Simulation summary

surface of dried amorphous SiO$_{2}$, with exposed Si atoms under strain and 1.4 free OH per square nanometre, C atom (bonded to 3 H and Si; C-Si 1.86 Å; one of 2 alike) of intact adsorbed SiMe3(NMe2), surface coverage 0.69 nm⁻² | HSE06 ΔSCF on r2SCAN+rVV10 geometries (remark: not checked against measurements; one small patch, and a learned potential made the glass; the surface is metastable, as it has a lower form) | ΔBE(C 1s) vs. C bonded to 3 H and 1 Si in Me3SiNMe2(g): 0.86 eV